With LAK on r2SCAN geometries, we obtain for a Zn atom (neighbours O at 1.92, 1.99, 2.25 and 2.37 Å; H at 1.72 Å; nearest metal Ga at 3.03 Å; 1.72 Å from the defect) at an O vacancy holding one H (charge +1; as H on metal; the missing O was bonded to 3 In and 1 Zn; nearest metals Zn at 2.1 Å, In at 2.1 Å, In at 2.6 Å, In at 2.8 Å and Ga at 3.0 Å) in amorphous InGaZnO₄ (remark: such values missed their lab check; a learned potential made the glass; the structure isn't a minimum in HSE06) a quadrupole coupling C_Q of ⁶⁷Zn of 24.9 MHz and a field-gradient asymmetry η of 0.24.